The (010) facet of monoclinic Cs3IrF6 (No. 12) (12.8-Å-thick slab) was studied in DFT (PBEsol), where its ionization potential equals 3.52 eV.